Formula & Symmetry & Theory & Mean radius of the first coordination shell around the titanium site [Å] \\
\hline
Ti$_4$GeCSn$_2$ & Pm, #6 & PBEsol & 2.557 \\
TiO$_2$(B) & - & PBE & 1.960 \\